{"formula": "rhombohedral ZnInGaO4", "sg": "R3m", "case": "Gd replacing Zn, ordered cell, q = +1, no phonon-electron scattering, n_def = 1e20 cm⁻³, isotropic average", "xc": "r2SCAN + T-matrix and Boltzmann transport", "remark": "this method missed its lab check on dopants that give free carriers; the defect's scattering is probably a little low; the real, disordered material conducts heat much less well", "lattice thermal conductivity at 300 K (with only the defect's force-constant change) [W/(m K)]": 19.1}